the reaction TiI4* + SiH3* → TiI3* + SiH3I* on Si/Ti-terminated Ti5Si3(0001) was studied in harmonic transition-state theory on optB88-vdW//rev-vdW-DF2 (remark: the same calculation in rev-vdW-DF2 missed its lab check on barriers; its magnetic state may differ from rev-vdW-DF2's; the program warned about an electronic state), where its log10 of the forward reaction rate per site in s⁻¹ at unit coverages and 200 °C equals 0.5, its log10 of the forward reaction rate per site in s⁻¹ at unit coverages and 300 °C equals 2.5 and its log10 of the forward reaction rate per site in s⁻¹ at unit coverages and 400 °C equals 3.9.

Within ωB97X-D3(BJ), the MoOF4···Si(OCH3)(OSiH3)3 reactant complex on the gas-phase pathway to MoO(CH3O)F3 + SiF(OSiH3)3 (singlet; second reactant: a molecular model of a methoxy group; surface modeled: silica) is found to have a d(Mo–F) for the bond broken by the reaction of 1.86 Å, a bond order (Mayer) of the Mo–F bond broken on going from reactants to products of 0.86, a d(Si–O) for the bond broken by the reaction of 1.67 Å, a bond order (Mayer) of the Si–O bond broken on going from reactants to products of 0.95, a d(Mo–O) for the bond formed by the reaction of 2.39 Å and a bond order (Mayer) of the Mo–O bond formed on going from reactants to products of 0.22.